Simulation summary

| compound | space group | system | functional | remark | result |
|---|---|---|---|---|---|
| Ag3Ge | Pm-3m | - | LDA | - | mean density of states in a window of roughly ±0.2 eV centred on E_F 0.305 states/eV per atom; avg. Fermi velocity v_F 10.66 10⁵ m/s; VRH shear modulus G 27.88 GPa; Young's modulus E in the Hill approximation 77.77 GPa; elastic stiffness c11 147.8 GPa; elastic stiffness c12 110.8 GPa |
| Ta2VCo2Cu | C2/m | - | TASK | - | mean density of states in a window of roughly ±0.2 eV centred on E_F 1.005 states/eV per atom |
| Ta2CuAl5 | P4/mmm | - | rSCAN | - | mean density of states in a window of roughly ±0.2 eV centred on E_F 0.485 states/eV per atom |
| AgYSSe | R3m | - | LDA | - | cell volume per atom 21.1 Å³/atom |
| SrMgS2O8 | P-3m1 | - | RS-DDH | - | calculated energy band gap 9.95 eV |
| LaRu2SiAs | I4mm | at 2 GPa | LDA | - | cell volume per atom 17.2 Å³/atom |
| SiGe3 | R3m | +3% biaxial strain in the (0001) plane, other dimensions held | r²SCAN | without LO-TO splitting | top zone-centre optical mode 392 cm^-1 |
| D022 titanium trialuminide | - | - | PBEsol+SOC | - | mean density of states in a window of roughly ±0.2 eV centred on E_F 0.437 states/eV per atom |